Simulation summary

| Formula | Case | Theory | Remark | Result |
|---|---|---|---|---|
| unsupported (112) nanosheet comprising 16 cationic layers of t-Hf0.5Zr0.5O2 (P42/nmc) | indexed on a 3.6 × 3.6 × 5.2 Å cell, Hf and Zr in alternate planes, bare | r²SCAN+rVV10 | not checked against measurements; it may have no barrier to the lower form; only metastable | mean cation–anion bond length in cation layer 1 (numbered from the surface, average of the two faces) 2.077 angstrom; mean cation–anion bond length in cation layer 2 (numbered from the surface, average of the two faces) 2.100 angstrom; mean cation–anion bond length in cation layer 3 (numbered from the surface, average of the two faces) 2.143 angstrom; mean cation–anion bond length in cation layer 4 (numbered from the surface, average of the two faces) 2.133 angstrom; mean cation–anion bond length in cation layer 5 (numbered from the surface, average of the two faces) 2.151 angstrom; mean cation–anion bond length in cation layer 6 (numbered from the surface, average of the two faces) 2.144 angstrom |
| freestanding ZrO2 membrane with (-111) faces and 5 cation layers, derived from the monoclinic P21/c polymorph | at -1.5% biaxial strain, bare | r²SCAN+rVV10 | not checked against measurements | mean cation–anion bond length in cation layer 1 (numbered from the surface, average of the two faces) 2.111 angstrom; mean cation–anion bond length in cation layer 2 (numbered from the surface, average of the two faces) 2.132 angstrom; mean cation–anion bond length in cation layer 3 (numbered from the surface, average of the two faces) 2.132 angstrom |
| freestanding HfO2 membrane with (001) faces and 6 cation layers, derived from the monoclinic P21/c polymorph | at +3% biaxial strain, bare | r²SCAN+rVV10 | not checked against measurements | mean cation–anion bond length in cation layer 1 (numbered from the surface, average of the two faces) 2.048 angstrom; mean cation–anion bond length in cation layer 2 (numbered from the surface, average of the two faces) 2.106 angstrom; mean cation–anion bond length in cation layer 3 (numbered from the surface, average of the two faces) 2.131 angstrom |